Q: What does DD-r2SCAN give for Hf(In)-O(i) in cubic indium(III) oxide (energetically preferred configuration in each charge state) (remark: not checked against measurements)?
A: The relaxation volume (charge -1, Fermi level at the valence band top) is 6.4 Å³, the relaxation volume (charge -1, Fermi level at the conduction band bottom) is 0.7 Å³, the slope of the formation energy with tensile biaxial strain in the (001) plane (charge -1, Fermi level at the valence band top, minimum over orientations) is -80 meV/%, the slope of the formation energy with tensile biaxial strain in the (001) plane (charge -1, Fermi level at the valence band top, maximum over orientations) is -69 meV/%, the slope of the formation energy with tensile strain under uniaxial stress along [110] (charge -1, Fermi level at the valence band top, minimum over orientations) is -54 meV/% and the slope of the formation energy with tensile strain under uniaxial stress along [110] (charge -1, Fermi level at the valence band top, maximum over orientations) is 4 meV/%.

Q: What does DFT-r2SCAN give for an O atom (bonded to 2 In, 1 Ga and 1 Zn; 3.52 Å from the defect) at interstitial H (charge -1; as a hydroxyl; nearest metals Ga at 2.4 Å, Ga at 2.5 Å, In at 2.6 Å, Ga at 2.8 Å and In at 3.2 Å) in amorphous In-Ga-Zn-O (In:Ga:Zn = 2:3:1) (remark: such values missed their lab check; a learned potential made the glass; the structure isn't a minimum in HSE06; metals trap two of the electrons, and in HSE06 such forms are almost never as stable as charge +1)?
A: The quadrupole coupling C_Q of ¹⁷O is 2.15 MHz and the field-gradient asymmetry η is 0.82.

Q: What does r2SCAN ΔSCF give for an O atom (neighbours In at 2.06 Å (which has 5 O), In at 2.09 Å (5 O), In at 2.10 Å (6 O); 2.58 Å from the defect) at an O vacancy holding one H (charge -1; as H on metal; the missing O was bonded to 3 In; nearest metals In at 1.9 Å, In at 2.0 Å, In at 2.4 Å, In at 3.0 Å and Ga at 3.5 Å) in amorphous In-Ga-Zn oxide (In:Ga:Zn = 3:2:1) (remark: not checked against measurements; a learned potential made the glass; metals trap two of the electrons, and in HSE06 such forms are almost never as stable as charge +1; without the cell's charged background, about 0.2 eV higher per unit of positive charge)?
A: The core-level O 1s binding-energy shift (relative to its element's mean in the defect-free film) is -0.76 eV.

Q: What does RPBE at r2SCAN's lattice give for Zr(Sc)-H(i) in bixbyite scandia (charge 0, C1 symmetry, local vibrational mode: the 3rd highest of 3)?
A: The harmonic wavenumber (80-site cell, one k-point) is 836 cm-1.

Q: What does rev-vdW-DF2 give for HCOO adsorbed on Rh(111) precovered with 2.5 Me-amd per nm² (1.57 nm² cell, Me-amd: N,N'-dimethylacetamidinate)?
A: The shortest bond from adsorbate O to surface Rh is 2.15 Å, the O-C bond length within the adsorbate is 1.26 Å and the C-H bond length within the adsorbate is 1.11 Å.

Task: estimate the HSE06 (relaxed in HSE06) result for an O vacancy in amorphous InGaZnO4 (cooled at 270 K/ps) (Fermi level at the conduction band minimum, against ½O2) (remark: a learned potential made the glass; not checked against measurements).
Answer: standard deviation over samples of the lowest formation energy plus long-range migration barrier (charge +2) 0.20 eV

Task: estimate the rev-vdW-DF2 result for the reaction Ru(CH3)Cp(CO)2* → RuCp(CO)2* + CH3* on Ru(0001) precovered with 10.1 O per nm² (1.59 nm² cell) (remark: this method missed its lab check on clean surfaces' barriers).
Answer: activation barrier from the adsorbed reactant 1.17 eV

Q: What does PBEsol ΔSCF on r2SCAN+rVV10 geometries give for a surface O atom (bonded to H and Zn, and to Hf of the adsorbate; accepting an H bond from O; 0.1 Å above the adsorbate-free surface's top heavy atom) beside the adsorbed product of the step O-H* + Hf(NEtMe)4 → O-Hf(NEtMe)3* + HNEtMe on hydroxylated wurtzite ZnO(10-10) bearing terminal OH, bridging OH and H2O at 3.0, 3.0 and 3.0 per nm² respectively (adsorbed at an areal density of 0.75/nm²) (remark: its lab check passed, but had no case like this; the product may have lower forms)?
A: The core-level O 1s binding energy (from the vacuum level of the adsorbate-free surface, calibrated to one measured line) is 536.41 eV and the core-level O 1s binding-energy shift (relative to the substrate's own line) is 1.36 eV.

Q: What does r2SCAN+rVV10 give for an extra hydrogen atom in an interstitial position near the boundary between HfO2 (amorphous) and WSe2 (monolayer) (0.4 Å into the monolayer WSe2 from interface 2, bonded to 1 O at charge +1, bonded to 2 Hf at charge -1, Fermi level at the VBM of monolayer WSe2, against H2 molecules) (remark: one site in one model; not checked against measurements)?
A: The formation energy (charge +1) is -1.20 eV and the formation energy (charge 0) is 1.92 eV.

Task: estimate the LAK on r2SCAN geometries result for a Zn atom (bonded to 4 O at 1.91 to 2.08 Å) in amorphous In-Ga-Zn oxide (In:Ga:Zn = 2:1:3) (defect-free, quenched sample 6) (remark: such values missed their lab check; a learned potential made the glass).
Answer: quadrupole coupling C_Q of ⁶⁷Zn -12.8 MHz

Q: What does rev-vdW-DF2 give for adsorbed CoCl2 on the Si-terminated (111) surface of CoSi2 at a preadsorbed Si coverage of 16.1 atoms nm⁻² (cell cross-section 1.12 nm^2) (remark: it may split as it lands)?
A: The net Bader charge on the adsorbate is -1.56 e, the work function change on adsorption is 0.05 eV and the highest harmonic wavenumber of the adsorbate is 319 cm-1.

Q: What does r2SCAN molecular dynamics give for the Sb recoil in antimony(III) telluride (Sb2Te3) (tetradymite structure, PKA bonded to 6 Te, 140-atom supercell at 0 K, r2SCAN+rVV10 lattice constants, recoil direction [-0.07 1 -0.93 -0.04], 44° off the nearest bond direction, impact parameter 2.0 Å to the Sb atom 3.8 Å ahead, single trajectory at a PKA energy of 9.95 eV)?
A: The kinetic energy of the struck atom (at 863.26 fs) is 0.02 eV.

Q: What does r2SCAN on HSE06 geometries give for Na(C) in carbon (C) (Fd-3m) (charge -2, spin 1/2, about C3v symmetry, nucleus: C with 3 C at 1.47 Å and 1 Na at 1.86 Å, with the most spin) (remark: in a test radical the isotropic part was over 25% off the all-electron value)?
A: The isotropic ¹³C hyperfine coupling a is 133 MHz and the axial ¹³C hyperfine coupling b (A∥ = a + 2b) is 76.8 MHz.

Task: estimate the DFT-r2SCAN result for monoclinic (P21/c) ZrO2 with K on 6.25% of the cation sites and compensating vacancies on 4.69% of the O sites (stress-free, one quasi-random Zr30K2O61 cell) (remark: not checked against measurements; a more distorted form of the stress-free polar phase is lower).
Answer: energy relative to the polar Pca21 phase -33.9 meV per formula unit

Q: What does LDA on rescaled PBEsol geometries give for a kink in the A-type step on the (111) surface of copper (Cu) (Fm-3m) (from the unreconstructed (659) vicinal surface, kink spacing 8.8 Å, terrace width 8.3 Å) (remark: the same calculation in r2SCAN+rVV10 missed its lab check)?
A: The mean distance between thermal kinks (estimated at 25 °C for independent kinks) is 58 nm.

Task: estimate the RPBE on r2SCAN geometries result for the W recoil in tungsten diselenide (WSe2) (2H polytype (6 Se neighbours), 150-atom box at 0 K on the r2SCAN+rVV10 lattice, knock-on velocity parallel to [-0.32 1 -0.68 -0.47], 16° from head-on at a bonded neighbour, clearing the Se atom 2.4 Å ahead by 0.7 Å, single 29.7 eV knock-on run) (remark: not checked against measurements).
Answer: energy stored in the relaxed damage 8.24 eV